the tetragonal As1 La1 Zr1(1 0 0) surface (P4/nmm) (10.4-Å-thick slab) was studied in DFT-HSE06, where its density of states within about 0.2 eV of the Fermi level equals 0.552 states/eV per atom. Within DFT-HSE06, a thin film exposing the (0001) face of Cu3 Mg3 Y1 (~9 Å thick, indexed on the ordered crystal's axes) is found to have a density of states within about 0.2 eV of the Fermi level of 0.477 states/eV per atom. Within DFT-r2SCAN, the rhombohedral B1 Mg1(11-20) surface (R-3m) (4.7-Å-thick slab) (remark: doubtful) is found to have a density of states within about 0.2 eV of the Fermi level of 0.436 states/eV per atom. The (110) surface of V3W6Cr2 (C2/m) (12.7 Å film) was studied in DFT-PBEsol, where its density of states within about 0.2 eV of the Fermi level equals 0.686 states/eV per atom.